We ran DFT-r2SCAN on La₃ThZn₂ [Fmm2] and found that its volume per atom is 28.0 Å³ per atom.
We ran PW91 on a neutral vacancy on the Sn sublattice (V_Sn) in ordered Sn₀.₂₅Si₀.₇₅ [P6̄m2] (silicon-rich, 32 atoms/cell) (remark: doubtful: it includes the strain energy of another functional's geometry) and found that its energy of formation is 1.69 eV.
We ran DFT-PBEsol on the Ga₃AlP₃As (112̄0) surface [R3m] (5.8 Å thin film) and found that its conduction band minimum below the vacuum level is 5.10 eV.
We ran DFT-PBEsol on the (001) surface of WMo [Pmmm] (15.6 Å film) and found that its mean nearest-neighbour distance is 2.678 Å, its z_max − z_min of the slab's atomic positions is 13.22 Å and its shortest interatomic contact is 2.633 Å.
When the (110) face of tiemannite (mercury(II) selenide) (8.7 Å thin film) is calculated with DFT-HSE06, the conduction band minimum below the vacuum level is 4.54 eV.
When a 2D sheet of MnNiTe₂ [R3m] (1 layer thick) is calculated with rev-vdW-DF2, the DOS near E_F (about ±0.2 eV) is 0.564 states/eV per atom, the spin polarisation near the Fermi level is 44.16 % and the max. atomic spin moment m_s is 3.258 Bohr magnetons.
We ran DFT (LDA) on SnSi₂Ge₃ [I4̄m2] (remark: doubtful: it includes the strain energy of another functional's geometry) and found that its enthalpy of formation is 0.08 eV atom⁻¹.
When the ordered AlP₀.₄As₀.₆ (112̄0) surface [R3m] (8.0 Å thin film) is calculated with PBE+D3(BJ) (remark: doubtful: it includes the strain energy of another functional's geometry), the surface energy γ is 0.99 J/m².